Calculated properties

Crystal; System; lab value; Theory; Remark; Result
NiAl(110)/rutile-type GeO2(110); -; -; r²SCAN+rVV10; -; separation between the metal and substrate slabs 1.39 Å
CuBSe2(101) (I-42d) with a CdF2(110) (Fm-3m) overlayer; -; -; r²SCAN+rVV10; -; "separation work 0.64 J m-2; shortest interatomic distance across the interface 2.02 Å; interfacial dipole energy -0.54 eV"
interface between Mo3In and SiO2; -; -; r²SCAN; a learned potential made the glass; "metal gate effective work function 4.210 eV; Φ_m of the separated electrode 4.268 eV; work of separation W_sep without relaxation 0.307 J m-2"
IrSi on Si(110), with segregated Al; -; -; r²SCAN; -; interfacial energy γ 0.87 J m-2
Tm/InGaAs2(110) Schottky contact; -; -; r²SCAN; -; interfacial energy γ -3.46 J m-2
R-3m NaN3(01-12) on P-3m1 La2O3(01-11); -; -; r²SCAN+rVV10 with HSE06 band edges; -; "VBM of NaN3 relative to La2O3 -0.50 eV; CBM of NaN3 relative to La2O3 -0.54 eV"
LaSF(001) (P4/nmm) with a MgTa2O6(100) (P4_2/mnm) overlayer; -; -; r²SCAN+rVV10; -; "separation work 0.85 J m-2; shortest interatomic distance across the interface 2.24 Å; interfacial dipole energy 0.70 eV"
MgPSe3(0001) (R-3) with a NbPd3(112) (I4/mmm) overlayer; -; -; r²SCAN+rVV10; this method failed a lab check: work of separation; separation work 1.28 J m-2
Pm-3m ZrRu(110) on Fdd2 Ag2O3(010); -; -; r²SCAN+rVV10; -; "shortest interatomic distance across the interface 1.93 Å; interfacial dipole energy -1.83 eV"
BeSiN2(010) (Pna2_1) with a ZnWO4(010) (P2/c) overlayer; -; -; r²SCAN+rVV10; -; "separation work 2.18 J m-2; shortest interatomic distance across the interface 1.67 Å; interfacial dipole energy -0.17 eV"
interface between Nb3Ca and ZrO2; -; -; r²SCAN with HSE06 band edges; "a learned potential made the glass; doubtful"; p-type SBH 4.384 eV
PtAl(110) (P2_13)/Ca3PN(110) (Pm-3m) interface; -; -; r²SCAN+rVV10 with HSE06 band edges; this method failed a lab check: a barrier's change between two metals on one substrate; "n-type SBH 1.06 eV; p-type SBH 0.56 eV"
C2/m TaAs2(20-1) on I4/mmm WSi2(001); -; -; r²SCAN+rVV10; -; "separation work 2.31 J m-2; shortest interatomic distance across the interface 2.37 Å; interfacial contact potential 0.54 eV"
ZrMo2(110) (Fd-3m)/Ca2Ge(011) (Pnma) interface; -; -; r²SCAN+rVV10 with HSE06 band edges; this method failed a lab check: a barrier's change between two metals on one substrate; "n-type SBH 0.56 eV; p-type SBH 0.13 eV"
YPtSb(110) (F-43m) with an Y2C(0001) (R-3m) overlayer; -; -; r²SCAN+rVV10; -; "shortest interatomic distance across the interface 2.78 Å; interfacial dipole energy 0.23 eV"
MgAl2O4(111) (Fd-3m) on a MgTiO3(01-12) (R-3) substrate; -; -; r²SCAN+rVV10 with HSE06 band edges; -; "VBM of MgAl2O4 relative to MgTiO3 0.24 eV; CBM of MgAl2O4 relative to MgTiO3 2.25 eV"
GaP(110) (F-43m) on a MgF2(100) (P4_2/mnm) substrate; -; -; r²SCAN+rVV10 with HSE06 band edges; -; "VBM of GaP relative to MgF2 5.59 eV; CBM of GaP relative to MgF2 -1.83 eV"
ZnS(110) (F-43m) on a Te(10-10) (P3_121) substrate; -; -; r²SCAN+rVV10 with HSE06 band edges; -; "VBM of ZnS relative to Te -1.62 eV; CBM of ZnS relative to Te 1.37 eV"
Sc5Pb3/4H-SiC(000-1) Schottky contact; -; -; r²SCAN with HSE06 band edges; this method failed its lab check; "n-type SBH 0.98 eV; p-type SBH 2.16 eV"
Ga/GaAs(100) Schottky contact; -; Ga on GaAs: Schottky barrier for electrons = 1.06 eV (n-type), Schottky barrier for holes = 0.44 eV ((100) face, 5e+16 carriers per cm³, p-type, thick Ga film, thermal activation I-V); r²SCAN with HSE06 band edges; "this method failed a lab check: a barrier's change between two contacts on one III–V crystal; this method failed a lab check: a barrier's change between two nitrides or other such compounds on Si or Ge"; "n-type SBH 0.78 eV; p-type SBH 0.44 eV"
LaZn4/AlN(0001) Schottky contact; -; -; r²SCAN; -; interfacial energy γ 1.57 J m-2
BeTe(110) (F-43m) on an AlGaAs2(100) (P-4m2) [zincblende (110)] substrate; -; -; r²SCAN+rVV10; not checked against measurements; "VBM of BeTe relative to AlGaAs2 0.01 eV; CBM of BeTe relative to AlGaAs2 0.67 eV"
substitutional Sb impurity (As or P site) at the In0.5Ga0.5P/GaAs(001) interface; 0.78×10¹⁴ per cm²; -; r²SCAN; -; "interfacial segregation energy relative to bulk GaAs 0.00 eV; interfacial segregation energy relative to bulk In0.5Ga0.5P -0.11 eV; shift in band alignment of In0.5Ga0.5P with respect to GaAs 0.00 eV"
SrZrO3(101) (Pnma) with a Pd(100) (Fm-3m) overlayer; -; -; r²SCAN+rVV10; this method failed a lab check: work of separation; separation work 1.55 J m-2
crystalline AlV on amorphous ZrO2 with 7 O/nm² between them; -; -; r²SCAN; "a learned potential made the glass; this method failed its lab check"; metal gate effective work function 3.898 eV
AlAs0.125P0.375Sb0.5/Zn0.875Cd0.125S0.5Te0.5 on InP(110); -; -; HSE06 with spin–orbit coupling; -; "VBM of AlAs0.125P0.375Sb0.5 relative to Zn0.875Cd0.125S0.5Te0.5 0.473 eV; calculated band gap of AlAs0.125P0.375Sb0.5 1.490 eV; calculated band gap of Zn0.875Cd0.125S0.5Te0.5 1.783 eV"
PtSTe/PtSe2 heterobilayer; -; -; r²SCAN+rVV10 with HSE06 band edges; -; CBM of PtSTe relative to PtSe2 0.144 eV
HfSi/CdTe(001) Schottky contact; -; -; r²SCAN with HSE06 band edges; "this method failed a lab check: a barrier's change between two contacts on one III–V crystal; this method failed a lab check: a barrier's change between two nitrides or other such compounds on Si or Ge"; "n-type SBH 0.67 eV; p-type SBH 0.57 eV"
GaN(10-10) (P6_3mc) with a LaSe(100) (Fm-3m) overlayer; -; -; r²SCAN+rVV10; -; "shortest interatomic distance across the interface 2.48 Å; interfacial dipole energy -1.97 eV"
interface between crystalline Hf3TaC4 and HfO2; -; -; r²SCAN; a learned potential made the glass; "Φ_m of the separated electrode 3.350 eV; work of separation W_sep without relaxation 1.969 J m-2"
B_Si at the TiN(001)/Si(001) interface; 1.35×10¹⁴ per cm²; -; HSE06; "an idealized interface; the same calculation in r2SCAN failed its lab check"; segregation energy from bulk Si -0.71 eV
amorphous Y0.8Zr0.2O1.6 on Si; -; -; r²SCAN with hybrid band edges; "a learned potential made the glass; this method failed its lab check"; "electron barrier height 1.577 eV; hole barrier height 2.912 eV"